| Formula | Symmetry | System | Method | Remark | Result |
|---|---|---|---|---|---|
| gaseous B(NMe2) | - | name: (dimethylamido)boron | G0W0@ωB97X-D3(BJ)//ωB97X-D3(BJ) | not checked against measurements | ionization energy of occupied level 8, counted from the highest, degenerate levels grouped 22.0 eV; ionization energy of occupied level 9, counted from the highest, degenerate levels grouped 24.1 eV; ionization energy of occupied level 10, counted from the highest, degenerate levels grouped 29.1 eV |
| gas-phase formation of Zr(CH3)Cl3 and In(CH3)2Cl from ZrCl4 and In(CH3)3 via ligand exchange | - | - | PBE0-D3(BJ)//ωB97X-D3(BJ) | not checked against measurements | enthalpy of reaction at 298 K 21.5 kJ/mol |
| overall reaction W(C6H6)2(g) + 18 CH3CH(CH3)OH(g) → W(s) + 18 CH3C(CH3)O(g) + 12 CH4(g) | - | - | CCSD(T) with measured sublimation enthalpies | - | ΔH_r at 298 K -2.31 eV |
| fluorinated m-HfO2(-111), F areal density 18.3 × 10¹⁴ cm⁻² | - | reaction Hf(CF3COO)* + F* + CF3COOH(g) → Hf(CF3COO)2* + HF(g) at a top Hf atom (originally bonded to 6 F; already out on the surface, 6.3 Å from its lattice site), rebuilt surface, 1.31 nm² simulation cell | RPBE//r2SCAN+rVV10 | not checked against measurements; the surface has many rebuilt forms, and lower ones may exist; the surface is metastable, as it has a lower form | ligand-uptake reaction energy 0.36 eV |
| Al(CH3)3* → Al(CH3)2* + CH3* step on acac-precovered Ru(0001) (2.5 acac nm⁻²) | - | 1.59 nm² cell, acac: acetylacetonate | r2SCAN+rVV10//rev-vdW-DF2 | the same calculation in rev-vdW-DF2 missed its lab check on clean surfaces' barriers; the barrier may be too low, as DFT didn't follow the whole path; any barrier to entering the layer is left out; the saddle is mainly another motion than the bond's breaking | transition-state energy relative to the gas-phase reactant -0.99 eV |
| amorphous oxide with a metal composition of In:Ga:Zn = 1:2:1 | - | Ga atom (bonded to 5 O; 3.76 Å from the defect) at an O vacancy (charge 0; the missing O was bonded to 1 In and 2 Ga; nearest metals Ga at 1.4 Å, Ga at 1.5 Å, In at 3.3 Å, In at 3.4 Å and Ga at 3.5 Å) | r²SCAN | not checked against measurements; a learned potential made the glass; includes a lasting rearrangement of the glass; with the core hole its sign may differ | Ga 1s XPS binding energy shift (initial-state approximation) referenced to the mean of all Ga sites in the defect-free film -0.35 eV; Ga 1s binding energy shift in the initial-state approximation, relative to the same atom without the defect 0.13 eV |
| gas-phase dissociative ionization e⁻ + PMe2(tBu) → PMe2 + tBu⁺ + 2 e⁻ | - | - | ωB97M-V//ωB97X-D3(BJ) | not checked against measurements | thermochemical threshold at 0 K 9.43 eV |
| substitutionally Si-doped InAlP2 (P-4m2, 3.12% of P sites, 6.8×10²⁰ cm⁻³) | - | ordered alloy, periodically repeated neutral dopants, lattice constants fixed at the undoped r2SCAN values | r²SCAN | not checked against measurements | mean linear eigenstrain of the cell 0.127 %; Δc/c upon cell relaxation 0.465 %; stress-free strain perpendicular to c -0.042 %; (Δa/a)/N_dopant 1.87 Å³; calculated energy gap change attributable purely to doping-induced lattice strain -0.011 eV |
| h-BN | - | Be_B defect, at the measured lattice, charge 0, spin 1/2, about C2v symmetry, nucleus: N with 2 B at 1.44 Å and 1 Be at 1.58 Å, with the most spin | r2SCAN on HSE06 geometries | - | ¹⁴N quadrupole coupling constant e²qQ/h 3.59 MHz; net unpaired spin inside the atomic Voronoi polyhedron 0.332 electrons |
| bare Rh(111) | - | band of the symmetric Rh-Si stretch of Si bonded to three Rh (one mode per cell) at the reacting site after the step SiH3* → SiH2* + H* (earlier: SiH4 dissociates at its bond to H), 1.0 nm² cell | r2SCAN+rVV10 | two H had left the Si atom beforehand, which the equation doesn't show; the product may have lower forms | average bond length for the stretching mode 2.298 angstrom; Cartesian force constant of the bonded pair projected onto the bond axis 7.2 eV/Å² |
| atomic oxygen on the silicon-terminated (112) face of tetragonal WSi2 precovered with fluorine at 9.6 atoms/nm² | - | surface cell area 1.24 nm² | r2SCAN+rVV10//rev-vdW-DF2 | the same calculation in rev-vdW-DF2 missed its lab check on clean surfaces; the surface itself rearranges; may include a further rebuilding of the surface | E_form using H2O gas and H2 gas as references -1.55 eV; coverage-induced change in adsorption energy from the clean surface (positive if weaker) -0.48 eV |
| diamond cubic Si | Fd-3m, cubic | Al_Si-Bi_Si complex, charge-state-specific ground-state geometry | r²SCAN | - | Ω_rel at q = 0 19.9 Å³; rate of change of formation energy with (001) in-plane biaxial tensile strain at charge 0 -152 meV/%; dE_f/dε for uniaxial stress ∥ [110] (ε > 0 in tension, q = 0, min. over orientations) -75 meV/%; strain derivative of the defect formation energy for uniaxial stress along [110] (tensile strain positive), charge state 0, maximum over defect orientations -68 meV/% |